Calculated properties

Compound, Space group, System, Theory, Result
(100) Br3 Cl1 Cs2 Hg1 surface, "Immm, no. 71", d_slab = 10.9 Å, DFT-PBEsol, electron affinity 4.0 eV
ordered GaP0.125As0.5Sb0.375, "Cm, no. 8", -, CAM-B3LYP+SOC, calculated widest gap near the Fermi level 2.834 eV; calculated gap between filled and empty levels 2.834 eV
(11-20) La1 Lu1 O2 surface, "R-3m, no. 166", d_slab = 5.1 Å, r2SCAN+D4, density of states within about 0.2 eV of the Fermi level 0.494 states/eV per atom
KHBr2, P63/mmc, "(11-20) surface, 7.7 Å film", r2SCAN+rVV10, ionization potential 6.4 eV
In4Se3S, -, "P substituting for S (site 2 of 2) in a sheet, 1 in 4", DFT (r2SCAN), lattice constant a 4.022 Å; lattice constant b 13.92 Å; height between the outermost atoms 5.376 Å; mean distance from the doped site to its 3 nearest neighbours 2.523 Å; change in area per atom 1.140 %
Mo2 Re1 Se6, "Cm, no. 8", "2D sheet, layer number N = 1", DFT (LDA), work function 4.2 eV
Ga4 O7 Sr1, "C2/c, no. 15", "substitutional Ti impurity at the Ga site (site 1 of 2), substitution level 1/8", mBEEF, net spin moment of the cell 0.996 μB; largest spin moment on one atom 0.867 μB
HfTi3C4, Cmce, -, DFT (r2SCAN), volume 11 Å³/atom